crystal; symmetry; case; method; computed energy gap [eV]
CuGe2; No. 69; -; GGA-PBE; 0.00
GaIn3N6Sc2; No. 99; +1.2% [001] uniaxial strain; GGA-PBE; 0.00